Calculated properties

crystal, system, theory, remark, result
NF3 on Si(111) terminated by one Cl atom per surface Si atom, associative (non-dissociative) adsorption at 0.87 nm⁻², r2SCAN+rVV10, -, deformation energy of the surface 0.00 eV; deformation energy of the adsorbate 0.00 eV; interaction energy of the deformed adsorbate and surface -0.15 eV; nonlocal dispersion term of the adsorption energy -0.10 eV; zero-point energy change on adsorption 0.01 eV; highest harmonic wavenumber of the adsorbate 1045 cm-1
amorphous oxide of Ga and Zn in the atomic ratio 1:2, "O atom (bonded to 3 Ga at 1.86 to 1.91 Å), pristine structure from quench run 4", HSE06 on r2SCAN geometries, such values missed their lab check; a learned potential made the glass, quadrupole coupling C_Q of ¹⁷O 6.21 MHz